{"formula": "Ru₄Rh", "sg": "R3̄m", "case": "on the lattice of RhCo4", "xc": "GGA-PBEsol", "nearest-neighbor distance averaged over all atoms [Å]": 2.489, "⟨d⟩ from the Ru site to its 12 NNs [Å]": 2.516}